Calculated properties

Calculations on InGaZnO4 in the R3m structure with 11.1% V occupancy of the Ga positions (dopant density 1.4×10²¹ cm⁻³) (non-SOC calculation, crystal with distinct Ga and Zn layers, ordered array of charge-neutral dopants, local symmetry Cs, undoped lattice constants from r2SCAN) with r²SCAN (remark: not checked against measurements; another form is close in energy, and other methods may prefer it) yield a calculated mean energy of the majority-spin V d level in the gap relative to the VBM of 1.83 eV, a calculated E_min(V d, majority spin, gap) − E_VBM of 1.81 eV, a calculated maximum energy of the majority-spin V d-derived gap states above the VBM of 1.85 eV, a majority-spin in-gap V d level occupation of 96 % and a vanadium share of the majority-spin V d band in the band gap of 81 %.